Calculated properties

According to r2SCAN+rVV10, lanthanum- and potassium-codoped perovskite CaTiO3, 1 La and 1 K for Ca per 8 formula units (lowest arrangement found, stress-free, space group R3) (remark: not checked against measurements) has an average bond length at the Ti sites of 1.942 Å, a shortest Ti bond length of 1.859 Å, an effective number of neighbours coordinating titanium of 5.7, a largest titanium shift from the ideal position of 0.15 Å and a largest oxygen shift from the ideal position of 0.41 Å.